Calculated properties

Within HSE06+SOC, the GaAs/AlP heterojunction (substrate: GaAs(110)) is found to have a ΔEc (second layer relative to the first layer) of -0.179 eV, a ΔEv (first layer relative to the second layer) of 0.924 eV, a theoretical band gap Eg of the first layer of 1.30 eV and a theoretical band gap Eg of the second layer of 2.05 eV.

the AlN/GaN heterojunction (substrate: GaN(0001)) was studied in HSE06+SOC, where its ΔEc (second layer relative to the first layer) equals -1.37 eV, its theoretical band gap Eg of the first layer equals 5.08 eV and its theoretical band gap Eg of the second layer equals 3.22 eV. Experiment gives the interface of AlN with GaN a conduction band offset of 2 eV (AlN's edge is the higher).

Within HSE06+SOC, the AlAs/Al0.9375Ga0.0625As0.625Sb0.375 heterojunction (substrate: GaAs0.75Sb0.25(001)) is found to have a ΔEc (second layer relative to the first layer) of 0.172 eV, a ΔEv (first layer relative to the second layer) of -0.544 eV, a theoretical band gap Eg of the first layer of 1.83 eV and a theoretical band gap Eg of the second layer of 1.46 eV.

Within HSE06+SOC, the Al0.125Ga0.875As/In0.125Al0.875P0.75Sb0.25 heterojunction (substrate: GaAs(001)) is found to have a ΔEc (second layer relative to the first layer) of -0.128 eV, a ΔEv (first layer relative to the second layer) of 0.151 eV, a theoretical band gap Eg of the first layer of 1.44 eV and a theoretical band gap Eg of the second layer of 1.46 eV.

Within HSE06+SOC, the Hg0.1875Cd0.8125Se/ZnTe heterojunction (substrate: CdSe(001)) is found to have a ΔEc (second layer relative to the first layer) of 1.56 eV, a ΔEv (first layer relative to the second layer) of -0.647 eV, a theoretical band gap Eg of the first layer of 1.04 eV and a theoretical band gap Eg of the second layer of 1.95 eV.

Within HSE06+SOC, the Al0.375Ga0.625N/In0.25Al0.4375Ga0.3125N heterojunction (substrate: GaN(10−10)) is found to have a ΔEc (second layer relative to the first layer) of -0.557 eV, a theoretical band gap Eg of the first layer of 3.82 eV and a theoretical band gap Eg of the second layer of 2.95 eV.

Al0.75Ga0.25N/Al0.5625Ga0.4375N on Al0.75Ga0.25N(0001) was studied in HSE06+SOC, where its ΔEc (second layer relative to the first layer) equals -0.275 eV, its theoretical band gap Eg of the first layer equals 4.92 eV and its theoretical band gap Eg of the second layer equals 4.50 eV.

the Ge/Si0.125Ge0.75Sn0.125 heterojunction (substrate: Ge(001)) was studied in HSE06+SOC, where its ΔEc (second layer relative to the first layer) equals 0.00149 eV, its ΔEv (first layer relative to the second layer) equals -0.108 eV, its theoretical band gap Eg of the first layer equals 0.716 eV and its theoretical band gap Eg of the second layer equals 0.609 eV.

the AlAs0.75P0.25/Ge heterojunction (substrate: Ge(110)) was studied in HSE06+SOC (remark: this method failed a lab check: barrier for electrons), where its ΔEc (second layer relative to the first layer) equals 0.0752 eV.

Within HSE06+SOC, the GaAs0.0625Sb0.9375/AlAs0.3125Sb0.6875 heterojunction (substrate: In0.875Ga0.125As(110)) is found to have a ΔEc (second layer relative to the first layer) of 0.274 eV, a ΔEv (first layer relative to the second layer) of 0.623 eV, a theoretical band gap Eg of the first layer of 0.611 eV and a theoretical band gap Eg of the second layer of 1.51 eV.

the MgSe/Hg0.125Cd0.875S0.6875Se0.3125 heterojunction (substrate: InP(001)) was studied in HSE06+SOC, where its ΔEc (second layer relative to the first layer) equals -1.43 eV, its ΔEv (first layer relative to the second layer) equals -0.560 eV, its theoretical band gap Eg of the first layer equals 3.52 eV and its theoretical band gap Eg of the second layer equals 1.54 eV.

Within HSE06+SOC, the Al0.4375Ga0.5625As/Al0.1875Ga0.8125As0.5625Sb0.4375 heterojunction (substrate: GaAs(001)) is found to have a ΔEc (second layer relative to the first layer) of -0.0604 eV, a ΔEv (first layer relative to the second layer) of -0.765 eV, a theoretical band gap Eg of the first layer of 1.92 eV and a theoretical band gap Eg of the second layer of 1.09 eV.

the MgS/MgSe heterojunction (substrate: MgS0.75Se0.0625Te0.1875(001)) was studied in HSE06+SOC, where its ΔEc (second layer relative to the first layer) equals -0.141 eV, its ΔEv (first layer relative to the second layer) equals -0.659 eV, its theoretical band gap Eg of the first layer equals 4.34 eV and its theoretical band gap Eg of the second layer equals 3.54 eV.

the β-Al0.25Ga1.75O3/β-In0.25Ga1.75O3 heterojunction (substrate: β-In0.25Ga1.75O3(010)) was studied in a dielectric-dependent hybrid+SOC, where its ΔEc (second layer relative to the first layer) equals -0.403 eV, its theoretical band gap Eg of the first layer equals 5.05 eV and its theoretical band gap Eg of the second layer equals 4.75 eV.

Within HSE06+SOC, the Cd0.3125Mg0.6875S/ZnSe heterojunction (substrate: GaAs(110)) is found to have a ΔEc (second layer relative to the first layer) of -0.0791 eV, a ΔEv (first layer relative to the second layer) of -1.13 eV, a theoretical band gap Eg of the first layer of 3.52 eV and a theoretical band gap Eg of the second layer of 2.32 eV.

Within HSE06+SOC, ZnS0.125Se0.875/ZnS0.25Se0.75 on ZnS0.875Se0.125(001) is found to have a ΔEc (second layer relative to the first layer) of 0.0147 eV, a ΔEv (first layer relative to the second layer) of 0.0904 eV, a theoretical band gap Eg of the first layer of 2.41 eV and a theoretical band gap Eg of the second layer of 2.51 eV.

Within HSE06+SOC, Si0.125Ge0.875/Si0.96875Ge0.03125 on Ge(110) is found to have a ΔEc (second layer relative to the first layer) of -0.403 eV, a ΔEv (first layer relative to the second layer) of 0.445 eV, a theoretical band gap Eg of the first layer of 0.767 eV and a theoretical band gap Eg of the second layer of 0.809 eV.

the Zn0.3125Cd0.6875Te/Zn0.75Cd0.0625Mg0.1875Te heterojunction (substrate: Zn0.75Cd0.0625Mg0.1875Te(001)) was studied in HSE06+SOC, where its ΔEc (second layer relative to the first layer) equals 0.426 eV, its ΔEv (first layer relative to the second layer) equals 0.213 eV, its theoretical band gap Eg of the first layer equals 1.38 eV and its theoretical band gap Eg of the second layer equals 2.02 eV.

the In0.5Ga0.5Sb/In0.1875Al0.8125Sb heterojunction (substrate: In0.25Al0.75Sb(001)) was studied in HSE06+SOC, where its ΔEc (second layer relative to the first layer) equals 0.761 eV, its ΔEv (first layer relative to the second layer) equals 0.411 eV, its theoretical band gap Eg of the first layer equals 0.271 eV and its theoretical band gap Eg of the second layer equals 1.44 eV.

Within HSE06+SOC, the Al0.25Ga0.75N/GaN heterojunction (substrate: GaN(10−10)) is found to have a ΔEc (second layer relative to the first layer) of -0.240 eV, a theoretical band gap Eg of the first layer of 3.62 eV and a theoretical band gap Eg of the second layer of 3.22 eV. Measurements on the interface of GaN with Al0.25Ga0.75N find a conduction band offset of 0.36 eV (in size).

the In0.4375Ga0.5625As/In0.25Al0.5625Ga0.1875As heterojunction (substrate: In0.25Al0.75As(001)) was studied in HSE06+SOC, where its ΔEc (second layer relative to the first layer) equals 0.629 eV, its ΔEv (first layer relative to the second layer) equals 0.354 eV, its theoretical band gap Eg of the first layer equals 0.743 eV and its theoretical band gap Eg of the second layer equals 1.73 eV.

the Ge/Si0.03125Ge0.84375Sn0.125 heterojunction (substrate: Si0.03125Ge0.84375Sn0.125(001)) was studied in HSE06+SOC, where its ΔEc (second layer relative to the first layer) equals -0.0530 eV, its ΔEv (first layer relative to the second layer) equals -0.0123 eV, its theoretical band gap Eg of the first layer equals 0.427 eV and its theoretical band gap Eg of the second layer equals 0.362 eV.

the Hg0.4375Cd0.5625S/MgS0.4375Se0.5625 heterojunction (substrate: InP(001)) was studied in HSE06+SOC, where its ΔEc (second layer relative to the first layer) equals 1.81 eV, its ΔEv (first layer relative to the second layer) equals 0.653 eV, its theoretical band gap Eg of the first layer equals 1.27 eV and its theoretical band gap Eg of the second layer equals 3.73 eV.

Within HSE06+SOC, In0.4375Al0.5625As0.875Sb0.125/In0.4375Al0.5625As on InP(001) is found to have a ΔEc (second layer relative to the first layer) of 0.0120 eV, a ΔEv (first layer relative to the second layer) of 0.188 eV, a theoretical band gap Eg of the first layer of 1.33 eV and a theoretical band gap Eg of the second layer of 1.53 eV.